Computed values

Calculations on Ni(NO) adsorbed on Si-terminated NiSi2(111) with rev-vdW-DF2 (remark: this method missed its lab check) yield a formation energy ΔEf with respect to solid nickel and gaseous NH3, H2O and H2 of 2.49 eV.
With rev-vdW-DF2, we obtain for CH3CHC on the silicon-terminated PtSi(011) surface, Miller index referred to axes b < a < c (remark: this method missed its lab check; the surface itself rearranges) a formation energy with CH4(g) and H2(g) as reference states of 3.44 eV.